First-principles data

Formula & System & Theory & C_Q(²⁵Mg) [MHz] & Atomic spin population (Voronoi partitioning) [electrons] \\
\hline
MgO & Ti_Mg-Al_Mg pair, charge 0, spin 3/2, about C2v symmetry, nucleus: Mg with 6 O at 2.09 to 2.33 Å, 2.95 Å from the atom with the most spin, mean of 2 alike & r2SCAN on HSE06 geometries & 6.31 & 0.033 \\